Simulation summary

We ran LC-ωPBE-D3(BJ)/SMD//B3LYP-D4 on Si–Ge bond cleavage in SiH(GeH3)(OH)-GeH3 (a cluster model of SiGe) by HF together with H3O⁺ in aqueous solution (3 further explicit waters, etchant at 1 mol/L, its parts already together, an alternative to the lowest path found, associative path) (remark: this method missed its lab check; ωB97M-V's barriers for Ge and SiGe are far above those from measured etch rates) and found that its Gibbs energy barrier at 25 °C (largest rise from the reactants or any minimum reached first) is 109.6 kJ/mol.
We ran LAK on r2SCAN geometries on an In atom (with a share of the trapped electrons; neighbours O at 2.10, 2.24, 2.28 and 2.46 Å; nearest metal Ga at 2.62 Å; 2.2 Å from the defect) at an O vacancy holding one H (charge -1; as H on metal; the missing O was bonded to 3 In and 1 Ga; nearest metals Ga at 1.8 Å, In at 2.2 Å, In at 2.4 Å, In at 2.5 Å and Ga at 3.4 Å) in amorphous In-Ga-Zn oxide (In:Ga:Zn = 2:1:2) (remark: such values missed their lab check, which had only other elements; a learned potential made the glass; it may ionize in a larger cell; metals trap two of the electrons, and in HSE06 such forms are almost never as stable as charge +1) and found that its quadrupole coupling C_Q of ¹¹⁵In is -418 MHz and its field-gradient asymmetry η is 0.31.
We ran r2SCAN+rVV10 on the etch step (*O)3Si(OSi(CH3)3) + HF(g) + HF(g) → (*O)3SiF + HF(g) + Si(CH3)3(OH)(g) (HF replacing OSi(CH3)3, with a second HF as the proton's relay) on amorphous SiO2 carrying 2.1 O-bound trimethylsilyl groups and 2.1 OH on each square nanometer (at the Si that starts bonded to O at 1.59, O at 1.61, O at 1.65 and O at 1.65 Å, whose 1.59 Å bond breaks, 1.45 nm² cell) (remark: one patch of a glass that a learned potential made; one site of one small amorphous model) and found that its Si-F distance at the transition state (a bond that the reaction forms) is 2.07 Å, its F-H distance at the transition state (a bond that the reaction forms) is 1.15 Å, its O-H distance at the transition state (a bond that the reaction forms) is 1.09 Å, its F-H distance at the transition state (a bond that the reaction breaks, shorter of two) is 1.13 Å, its F-H distance at the transition state (a bond that the reaction breaks, longer of two) is 1.29 Å and its Si-O distance at the transition state (a bond that the reaction breaks) is 1.73 Å.
When the reaction SiH4* → SiH3* + H* on Mo(110) precovered with 2.7 N(CH3)2 per nm² (1.12 nm² cell) is calculated with harmonic transition-state theory on r2SCAN+rVV10//rev-vdW-DF2 (remark: the same calculation in rev-vdW-DF2 missed its lab check on clean surfaces' barriers; an adsorbed state may be short-lived; it may split as it lands), the log10 of the forward rate constant in s⁻¹ (200 °C) is 12.7, the log10 of the forward rate constant in s⁻¹ (300 °C) is 12.8 and the log10 of the forward rate constant in s⁻¹ (400 °C) is 12.8.
When the Sn_Zn-Ag_Zn complex in ZnO (charge +2, spin 1/2, about C1 symmetry, nucleus: O with 3 Zn at 1.95 to 2.00 Å and 1 Ag at 2.03 Å, 2.03 Å from the atom with the most spin) is calculated with PBEsol on HSE06 geometries, the isotropic ¹⁷O hyperfine coupling a is -11.2 MHz, the axial ¹⁷O hyperfine coupling b (A∥ = a + 2b) is -23.8 MHz, the quadrupole coupling eQVzz/h of ¹⁷O is -2.34 MHz and the net spin on the atom (in its Voronoi cell) is 0.149 electrons.
We ran harmonic transition-state theory on RPBE//rev-vdW-DF2 on the reaction Al(Me-amd)(CH3)2* → Al(Me-amd)(CH3)* + CH3* on Al/Cu-terminated θ-CuAl2(101) (Me-amd: N,N'-dimethylacetamidinate) and found that its log10 of the backward rate constant in s⁻¹ (300 °C, per site at unit coverages) is 6.6 and its log10 of the reaction probability per collision from the gas (300 °C) is -11.1.
We ran r2SCAN-D4/SMD//B3LYP-D4 on the aqueous cleavage of the Si-C bond of Si(OSiH3)2(OH)-CH3 (a cluster model of a low-k organosilicate) by HF with H3O⁺ (3 further explicit waters, etchant at 1 mol/L, its parts already together, associative path) (remark: this method missed its lab check) and found that its Gibbs energy of the reactant complex relative to the separated reactants (25 °C) is 22.8 kJ/mol, its Gibbs energy of the first transition state relative to the separated reactants (Si-F forms and 3 H transfers, 25 °C) is 70.8 kJ/mol, its Gibbs energy of the intermediate relative to the separated reactants (adduct, 25 °C) is 43.1 kJ/mol, its Gibbs energy of the second transition state relative to the separated reactants (Si-C breaks and 2 H transfers, 25 °C) is 152.4 kJ/mol and its Gibbs energy of the product complex relative to the separated reactants (25 °C) is -83.4 kJ/mol.
When Cu_Mo at the coincidence interface of tetragonal MoSi2(110) with 3C-SiC(111) terminated by Si (one solute atom per 0.71 nm², matched at 4:9 surface cells, rotated by 0.1°, SiC strained by -2% and -2.3%) is calculated with RPBE (remark: the same calculation in r2SCAN missed its lab check; an idealized interface, with no sites tried inside the SiC), the Rice-Wang change in the work of separation per solute atom (negative if embrittling) (solute on the MoSi2 fracture surface) is -0.82 eV.